crystal  space group  method  result
tetragonal Sc₂CoIr₃Si₄  P4̄m2  DFT-r2SCAN  Sc 3d electron count per atom (filled states) 1.8; scandium 3d band centre (filled states only, Fermi level at zero) -2.26 eV; Co 3d electron count per atom (filled states) 8.0; cobalt 3d band centre (filled states only, Fermi level at zero) -1.72 eV; Ir 5d electron count per atom (filled states) 8.2; iridium 5d band centre (filled states only, Fermi level at zero) -3.69 eV
tetragonal chromium antimonate  I4₁md  r²SCAN+U  Cr 3d electron count per atom (filled states) 4.0; chromium 3d band centre (filled states only, valence band top at zero) -2.39 eV; Sb 5s electron count per atom (filled states) 0.7; antimony 5s band centre (filled states only, valence band top at zero) -9.28 eV; Sb 5p electron count per atom (filled states) 1.1; antimony 5p band centre (filled states only, valence band top at zero) -6.04 eV
orthorhombic Na₂HPO₃·5H₂O  Pmn2₁  r²SCAN+rVV10  H 1s electron count per atom (filled states) 0.4; hydrogen 1s band centre (filled states only, valence band top at zero) -5.77 eV; P 3p electron count per atom (filled states) 1.5; phosphorus 3p band centre (filled states only, valence band top at zero) -4.63 eV; O 2p electron count per atom (filled states) 5.1; oxygen 2p band centre (filled states only, valence band top at zero) -2.65 eV
Ta2PdSe2S4  C2/m  r²SCAN+rVV10  Pd 4d electron count per atom (filled states) 8.9; palladium 4d band centre (filled states only, Fermi level at zero) -3.50 eV; Ta 5d electron count per atom (filled states) 3.7; Se 4p electron count per atom (filled states) 4.3; selenium 4p band centre (filled states only, Fermi level at zero) -3.38 eV; S 3p electron count per atom (filled states) 4.4
tetragonal Ba₂LaTeO₆  I4/m  DFT-r2SCAN  Te 5s electron count per atom (filled states) 1.2; tellurium 5s band centre (filled states only, Fermi level at zero) -9.98 eV; Te 5p electron count per atom (filled states) 1.5; tellurium 5p band centre (filled states only, Fermi level at zero) -7.15 eV; O 2p electron count per atom (filled states) 5.0; oxygen 2p band centre (filled states only, Fermi level at zero) -4.48 eV
orthorhombic Fr₂NiPo₂  Immm  r²SCAN+rVV10  Ni 3d electron count per atom (filled states) 8.9; nickel 3d band centre (filled states only, valence band top at zero) -1.03 eV; Po 6p electron count per atom (filled states) 4.8; polonium 6p band centre (filled states only, valence band top at zero) -2.28 eV
tetragonal La₃Ir₂B₂N₃  I4/mmm  DFT-r2SCAN  B 2p electron count per atom (filled states) 2.1; boron 2p band centre (filled states only, Fermi level at zero) -4.87 eV; N 2p electron count per atom (filled states) 4.0; nitrogen 2p band centre (filled states only, Fermi level at zero) -3.06 eV
Sr2GaSn3  Cm  DFT-r2SCAN  Ga 4s electron count per atom (filled states) 1.2; gallium 4s band centre (filled states only, Fermi level at zero) -6.69 eV; Ga 4p electron count per atom (filled states) 2.3; gallium 4p band centre (filled states only, Fermi level at zero) -3.34 eV; Sn 5s electron count per atom (filled states) 1.5; tin 5s band centre (filled states only, Fermi level at zero) -7.14 eV
MnAg2Au8  C2/m  DFT-r2SCAN  Mn 3d electron count per atom (filled states) 5.4; manganese 3d band centre (filled states only, Fermi level at zero) -3.60 eV; Ag 4d electron count per atom (filled states) 9.9; silver 4d band centre (filled states only, Fermi level at zero) -4.59 eV; Au 5d electron count per atom (filled states) 9.8; gold 5d band centre (filled states only, Fermi level at zero) -4.46 eV
Ag14ZnGe  Amm2  DFT-r2SCAN  Ag 4d electron count per atom (filled states) 9.9; silver 4d band centre (filled states only, Fermi level at zero) -4.81 eV; Zn 3d electron count per atom (filled states) 10; zinc 3d band centre (filled states only, Fermi level at zero) -7.67 eV; Ge 4s electron count per atom (filled states) 1.8; germanium 4s band centre (filled states only, Fermi level at zero) -8.30 eV
NaTlSnBr6  P-31c  r²SCAN+rVV10  Tl 6s electron count per atom (filled states) 2.0; thallium 6s band centre (filled states only, valence band top at zero) -3.31 eV; Tl 6p electron count per atom (filled states) 0.8; Sn 5s electron count per atom (filled states) 1.2; tin 5s band centre (filled states only, valence band top at zero) -7.71 eV; Sn 5p electron count per atom (filled states) 1.9
tetragonal LaScPd₅Si₂  P4/mmm  DFT-r2SCAN  La 5d electron count per atom (filled states) 2.2; lanthanum 5d band centre (filled states only, Fermi level at zero) -3.21 eV; La 4f electron count per atom (filled states) 0.2; lanthanum 4f band centre (filled states only, Fermi level at zero) -2.98 eV; Sc 3d electron count per atom (filled states) 1.6; scandium 3d band centre (filled states only, Fermi level at zero) -2.14 eV
tetragonal WCrSi₄  P4/mmm  DFT-r2SCAN  W 5d electron count per atom (filled states) 5.5; tungsten 5d band centre (filled states only, Fermi level at zero) -3.42 eV; Cr 3d electron count per atom (filled states) 5.6; chromium 3d band centre (filled states only, Fermi level at zero) -2.30 eV; Si 3p electron count per atom (filled states) 2.7; silicon 3p band centre (filled states only, Fermi level at zero) -5.20 eV
triclinic C₁₀H₁₆O₄S₂  P1̄  r²SCAN+rVV10  S 3p electron count per atom (filled states) 3.9; sulfur 3p band centre (filled states only, valence band top at zero) -2.23 eV
monoclinic ScVO₂(SeO₃)₂  P2₁/c  DFT-r2SCAN  O 2p electron count per atom (filled states) 4.8; oxygen 2p band centre (filled states only, valence band top at zero) -2.65 eV
monoclinic RhGeTe  P2₁/c  DFT-r2SCAN  Te 5s electron count per atom (filled states) 1.7; tellurium 5s band centre (filled states only, valence band top at zero) -11.68 eV; Te 5p electron count per atom (filled states) 4.0; tellurium 5p band centre (filled states only, valence band top at zero) -3.42 eV